Computed values

According to r2SCAN+rVV10, CuOsCl$_6$ [C2/m, No. 12] has an effective hole mass along the crystallographic c axis of 0.85 m0.
At the DFT-r2SCAN level, V$_2$W$_2$Mo$_5$ [P$\bar{1}$, No. 2] shows a ⟨q$_{Bader}$⟩(V) of 0.63 e, a ⟨q$_{Bader}$⟩(W) of -0.25 e and a ⟨q$_{Bader}$⟩(Mo) of -0.15 e.
At the r2SCAN+U level, Na$_{10}$Co$_4$O$_9$ [P$\bar{1}$, No. 2] shows a mean Bader atomic volume of sodium of 8.9 Å³, a mean Bader atomic volume of cobalt of 16.8 Å³ and a mean Bader atomic volume of oxygen of 18.5 Å³.
According to r2SCAN shifted to the HSE06 gap with spin–orbit coupling, Rb$_2$OsF$_8$ [Imm2, No. 44] has an index of refraction for a-polarized light (589 nm) of 1.59, a n (E ∥ b, λ = 589 nm) of 1.59 and a c-axis refractive index at 589 nm of 1.55.